Calculated properties

When Si diffusion in fcc Ir along the Σ3 (112) symmetric tilt grain boundary with tilt axis [1-10] is calculated with r2SCAN (remark: this method missed its lab check; may depend on the cell's width), the activation energy for migration of the Si interstitial or interstitialcy along [11-1] is 3.22 eV. When Si diffusion along the Σ5 (310)[001] symmetric tilt grain boundary in fcc Rh is calculated with PBEsol (remark: the same calculation in r2SCAN missed its lab check; may depend on the cell's width), the activation energy for migration of the Si interstitial or interstitialcy along [001] is 1.67 eV and the activation energy for migration of the Si interstitial or interstitialcy along [1-30] is 2.02 eV.